First-principles data

Q: What does PET-OMat-S (machine-learned potential) give for VNiGa (P63/mmc)?
A: The incompressibility is 165 GPa.